First-principles data

GeO2 (germanium dioxide), film, in (001) orientation,, thickness ≈ 10 Å, Te substituted for the outermost O; PBEsol; electron affinity: 4.18 eV
Sc5Pd4Au in P4/mmm, (110) surface, 9.2 Å film; r²SCAN; WF: 3.55 eV
orthorhombic MgSiN2 in Pna21, Sb substituting for Mg, 25% Sb; HSE06; net spin magnetisation per cell: 1 Bohr magnetons
Pb1 Se2 Sn2 Te1 in P3m1, (11-20) surface plane, film 4.3 angstroms in thickness; HSE06; surface energy γ: 0.13 J/m²
Au2 Ca2 Ga2 Mg1 Zn3 in C2; r²SCAN; V/N: 19.8 Å³ per atom
Ba1 O3 Pd1 in C2/m; MACE-MPA-0+D3(BJ) (machine-learned potential); bulk modulus B0: 69 GPa
Al2 Cu1 Mg1 Pd2 Y3 in Amm2, (010) surface plane, film 18.5 angstroms in thickness; r²SCAN; mean NN distance: 2.739 Å; vertical distance between the film's topmost and bottommost nuclei: 17.23 Å; minimum atomic pair distance r_min: 2.557 Å
Ba1 In4 Ir1 Rh2 in R-3m; HSE06 (remark: doubtful: it includes the strain energy of another functional's geometry); heat of formation: -0.47 eV/atom